Computed values

Compound, Symmetry, Theory, V/N [Å³/atom]
cubic ScRuIrSi, "F-43m, #216", r²SCAN, 14.2
Mg2Cu2Ga, Immm, r²SCAN, 16.1
orthorhombic Ba₂GaBi₃, "Pmm2, #25", r2SCAN+rVV10, 37.1
KCuScSe3, P21/m, r2SCAN+rVV10, 24.7
Ti2BiN, P63/mmc, r²SCAN, 15.4
orthorhombic La₅YAu₆, "Immm, #71", r²SCAN, 26.1
V2MoCr, P4/mmm, r²SCAN, 13.6
CuCoRhF6, Pc, r2SCAN+U, 12.0